Computed values

formula & space group & system & theory & remark & result \\
\hline
gaseous IrF2Cl & - & name: chlorodifluoroiridium & PBE0-D3(BJ)//ωB97X-D3(BJ) & not checked against measurements & VIE 10.42 eV; vertical first electron affinity 2.68 eV \\
Σ21 (4-21)[11-2] symmetric tilt grain boundary in diamond-cubic Si & - & - & DFT (PBEsol) & from thin grains and few k-points, so it can be tenths of an eV off & energy of the highest occupied state relative to the bulk valence-band top -0.09 eV; lowest unoccupied level relative to the bulk conduction band minimum 0.19 eV \\
fluorinated β-Ga2O3(010), with 11.6 F per nm² & - & ligand transfer F* + HCOOH → HCOO* + HF, which hands HCOO to a top Ga atom (originally bonded to 3 F and 2 O), 1.37 nm² cell & RPBE//r2SCAN+rVV10 & not checked against measurements; the product has a lower form; the surface is metastable, as it has a lower form & E$_{rxn}$, isolated reactants to isolated products -0.18 eV; energy to desorb the gaseous product 0.30 eV \\
e + SnClBr$_{2}$ → Br + SnClBr+ + 2e (dissociative ionization, gas phase) & - & - & B2GP-PLYP-D3(BJ)//ωB97X-D3(BJ) & not checked against measurements & 0 K thermochemical threshold energy 11.05 eV \\
bare monoclinic HfO2(-111) & - & ordered monolayer of the sulfonic acid C4H10O3S (R-SO3H → RSO3* + H*, R = butyl, H* on a surface anion) & rev-vdW-DF2 & this kind of calculation missed its lab check & packing density with the lower energy per molecule (2.29 vs. 4.58) 2.29 molecules/nm² \\
(2×2)-O/Ru(0001) (0.25 ML, hcp hollow) & - & surface Ru atom (bonded to 9 Ru, and to Cl of the adsorbate; 1.2 Å below the adsorbate-free surface's top heavy atom) beside intact adsorbed SiCl4, adsorbed at an areal density of 0.99/nm² & r2SCAN ΔSCF on r2SCAN+rVV10 geometries & its lab check passed, but had no case like this; at best metastable, as a reacted form is lower & Ru 3d5/2 XPS peak position on a Fermi-referenced binding-energy scale calibrated with one measured line 279.57 eV; Ru 3d5/2 binding energy shift relative to the substrate peak -0.43 eV; initial-state part of BE(Ru 3d5/2) − BE(substrate Ru 3d5/2) -0.39 eV; core-hole screening contribution to the Ru 3d5/2 BE shift relative to the substrate signal -0.04 eV \\
clean (110) surface of tungsten & - & tricarbonyl(cycloheptatriene)molybdenum adsorbed on a full inhibitor layer of 3-hexyne (bound by hexyne → C6H9* + ½ H2; 3.4 per nm²), less one molecule per cell,, 1.48 nm² periodic slab model & transition-state theory on optB88-vdW//r2SCAN+rVV10 & not checked against measurements; it binds more strongly between the inhibitors; with estimated vibrations & Arrhenius parameter E$_{a}$ of molecular desorption at 250 °C 1.08 eV; log10 of the rate coefficient for molecular desorption in s⁻¹ at 150 °C 9.2; log10 of the rate coefficient for molecular desorption in s⁻¹ at 250 °C 11.7 \\
(0001) face of beta-Si$_{3}$N$_{4}$ carrying 6.0 NH$_{2}$ sites and 6.0 NH sites per nm² & - & band of the rock of NH2 bonded to Mo (one mode per cell) at the reacting site after the step N-MoCl4* + NH3 → N-MoCl3(NH2)* + HCl (earlier: MoCl5 binds at N-H and loses Cl as HCl; one surface proton had also moved), slab model with a cell area of 1.5 nm² & r2SCAN+rVV10 & such values missed their lab check in r2SCAN+rVV10; the product may have lower forms & wave number (harmonic) 769 1/cm; harmonic freq. (deuterated, H → D) 576 1/cm \\
undercoordinated Si atom (two bonds to O, one to Si, one dangling) near the boundary between SiO$_{2}$ and the (110) surface of Si$_{0.75}$Ge$_{0.25}$ strained to a Si substrate & - & 1.4 Å into the amorphous SiO2 from interface 1, total charge 0, reaction: Si• + H2O → Si-OH + H & RPBE + transition-state theory with a kT/h prefactor & one path at one site in one model; the released atom ends up bonded, not free; an end point may not be fully relaxed; more than one step, with one saddle converged; not checked against measurements & log10 of the backward rate constant in s⁻¹, including ZPE correction, at 125 °C 1.1; log10 of the backward rate constant in s⁻¹, including ZPE correction, at 400 °C 6.1 \\
non-crystalline In–Ga–Zn oxide with [In]:[Ga]:[Zn] = 1:3:2 & - & In atom (bonded to 6 O at 2.04 to 2.62 Å), quenched structure 5, no defects & LAK on r2SCAN geometries & such values missed their lab check, which had only other elements; a learned potential made the glass & QCC C_Q for In-115 -226 MHz \\
Si0.5Ge0.5(100)-(2×1), with one H on each dimer atom & - & band of the Ge-H stretch of GeH bonded to three Si (one mode per cell) at the reacting site after the step Si-H* + MoO2Cl2 → Si-MoO2Cl* + HCl, 1.2 nm² cell & r2SCAN+rVV10 & one random arrangement of the alloy; the product may have lower forms & wave number (harmonic) 2087 1/cm; 0→1 transition wavenumber (Morse oscillator estimate) 2007 1/cm; harmonic freq. (deuterated, H → D) 1486 1/cm \\
pristine RuAl(110) & - & surface Ru atom (bonded to H, 6 Al and 4 Ru; 0.1 Å above the adsorbate-free surface's top heavy atom) beside intact adsorbed SiH3(NEt2), adsorbed at an areal density of 1.00/nm² & RPBE ΔSCF on r2SCAN+rVV10 geometries & its lab check passed, but had no case like this; its calibration, in a metal, may not carry over; at best metastable, as a reacted form is lower & Ru 3d5/2 XPS peak position on a Fermi-referenced binding-energy scale calibrated with one measured line 278.67 eV \\
polar Pca2₁ phase of Hf$_{0.5}$Zr$_{0.5}$O$_{2}$ with 6.25 cat.% La and compensating vacancies on 1.56% of O sites & - & Hf$_{15}$Zr$_{15}$La$_{2}$O$_{63}$ SQS (one configuration), (001) film strained biaxially by 0%, collective polarization reversal, anions crossing the cation planes, Pbcm-mediated & HSE06 on r2SCAN+rVV10 geometries & not checked against measurements & activation barrier for ferroelectric switching 167.2 meV per formula unit \\
asymmetric 38.8° grain boundary (-8 -11 10)/(16 -5 -2) (Σ95) in fcc Ir & - & - & r2SCAN meta-GGA & not checked against measurements & specific grain boundary energy 1.93 J/m² \\
alpha-quartz SiO$_{2}$ & P3$_{2}$21 & O–Ge defect pair (O$_{\mathrm{i}}$–Ge$_{\mathrm{Si}}$), q = -1, S = 1/2, approximately C1 symmetry & HSE06 hybrid DFT & - & net spin magnetization summed over all Ge sites -0.02 electrons; net spin magnetization summed over all O sites 1.03 electrons; net spin magnetization summed over all Si sites -0.02 electrons \\
4H-SiC & P63mc & C on Si's site next to interstitial H, on the hexagonal site of Si, net spin 0 μB at charge +1 and 1 μB at charge 0, in a metastable form at charge +1 & DD-r2SCAN + one-dimensional multiphonon theory with HSE06 coupling & other routes probably dominate; such values missed their lab check badly, and real capture can be far faster & electron trapping cross-section at 300 K, direct multiphonon mechanism, trap charge +1 before capture 5.6e-23 cm²; direct NMP hole capture cross section, 300 K, charge state 0 4.3e-21 cm² \\